Simulation summary

Formula  Symmetry  Case  Functional  Remark  Magnetic moment per atom [μ_B/atom]  expt.
V6O7F5  Amm2, #38  ordered, space group Amm2, 43% unlike pairs  HSE06  -  0.61  -
vanadium tribromide  -  2D form, +1% in-plane biaxial strain  PBEsol  -  0.50  -
FeBr3  R-3  +2.4% biaxial strain in the (0001) plane  r2SCAN+rVV10  -  0.00  -
RhCoPt2  C2/m, #12  -  PBE  -  0.80  -
Cu2MnGaSe4  I-4, #82  uniaxially strained by +1% along [001], zero transverse strain  LDA  -  0.50  -
Ru7Pt  Im-3m, #229  -  PBE  -  0.59  -
Ni2P3O10  P2_1/m, #11  -  r2SCAN  -  0.00  -
Mn2Fe3Ni7  Fmmm, #69  under biaxial strain of +0.5% in the (001) plane  LDA  -  1.38  -
rhombohedral BiFeO3  R3c  +0.75% biaxial strain in the (0001) plane  r2SCAN  -  0.00  BiFeO3 (perovskite): saturation moment per atom 0.01 μB (in a saturating field, 5 K, weak ferromagnetism of canted antiferromagnet, epitaxial film, SQUID magnetometry)
BaSrRu2O6  Amm2, #38  -  PBE  -  0.12  -
RbLaRu2O6  P4/mmm  -  LDA  -  0.00  -
NbMnPb2Si2  C2/m, #12  -  optB88-vdW  -  0.53  -
CoPd2Ni  P4/mmm, #123  ε_biax = +3% in the (110) plane, all other strains zero  LDA  -  0.84  -
MgCdCr4Se8  F-43m  spins ferromagnetic  PBEsol+U  -  0.86  -
FeCo2Pd  Pmmm, #47  -  r2SCAN  -  1.72  -
tolbachite (copper dichloride)  C2/m, #12  -  LDA  -  0.00  -
TiNbCo4  Pmma, #51  -  LDA  -  0.00  -
CaCu5-type LaCo5  -  under biaxial strain of +2% in the (0001) plane  LDA  -  1.13  unstrained LaCo5 (P6/mmm): saturation moment per atom 1.22 μB
Mg4CuO5  I4/m, #87  -  PBE  -  0.10  -
Ca5Co3Ge4O16  P-1, #2  -  PBE+U  -  0.32  -
Li2FeO2  Immm, #71  -  BLYP  -  0.40  -
VMnP  P4/nmm, #129  -  revTPSS  doubtful  0.38  -
NbVO4  I4_1md, #109  uniaxial strain ε = -4.5% along [001]  HSE06  -  0.33  -
RbMnTe2  I-4m2  -1.5% biaxial strain in the (001) plane  PBEsol  -  1.00  -